First-principles data

At the rev-vdW-DF2 level, ordered WS0.5Se1.5 in P3m1 ((0001) biaxial strain, ε = -2.4%) shows a lattice parameter a of 3.190 Å, a lattice parameter c of 13.06 Å, a crystal density of 9.188 g/cm3, a mean nearest-neighbour (NN) spacing of 2.490 Å, a shortest W–neighbor distance in the first coordination shell of 2.413 Å and a longest W bond length in the first coordination shell of 2.534 Å.
At the GGA-PBE level, a free-standing 2D crystal of GaSbSe2Te (in-plane ε_xx = ε_yy = +1.5%) shows an energy difference ΔE with respect to the unstrained lattice of 3.123 meV/atom and a mean in-plane 2D stress (positive = tensile) of 1.243 N/m.
According to GFN1-xTB (tight binding), ordered AlP0.4As0.6 in Imm2 (remark: without LO-TO splitting) has a highest phonon wavenumber at q = 0 (without LO–TO splitting) of 421 cm-1.
According to GGA-PBE, ordered In0.5Al0.5Sb in R3m (at the lattice parameters of GaAlSb2) has a mean nearest-neighbour (NN) spacing of 2.652 Å and an average In-site bond length (4 nearest neighbors) of 2.748 Å.
At the DFT-LDA level, Ti3Nb2C2N3 in Imm2 (-1.5% biaxial strain in the (001) plane) shows a density of states within about 0.2 eV of the Fermi energy of 0.407 states/eV per atom.
According to GGA-PBEsol, Ni2AgSn in Fm-3m (under uniaxial strain of +1.5% in the [111] direction) has a lattice parameter a of 6.101 Å, a crystal density of 10.06 g/cm3, a mean nearest-neighbour (NN) spacing of 2.629 Å, a shortest Sn–neighbor distance in the first coordination shell of 2.627 Å, a longest Sn bond length in the first coordination shell of 2.687 Å and an average strain perpendicular to the loading direction of -0.424 %.
According to PET-OMat-S (machine-learned potential), Zr3Sn3N8 in R-3m has a compression modulus of 172 GPa.
According to HSE, WFe2Al in Fm-3m (remark: not the ground state) has a magnetic moment per atom of 0.24 μB/atom.